According to r2SCAN+rVV10, monoclinic neodymium diselenide (NdSe₂) in P2₁/c, no. 14 has a volume of 24.8 Å³ per atom. According to r2SCAN+rVV10, tetragonal NaCaBi in P4/nmm, no. 129 has a volume of 35.7 Å³ per atom. According to r²SCAN, tetragonal CaZr₂Ir₂ in I4/mmm, no. 139 has a volume of 19.9 Å³ per atom. At the r2SCAN+U+rVV10 level, orthorhombic CoCrTeO₆ in P2₁2₁2, no. 18 shows a volume of 12.3 Å³ per atom.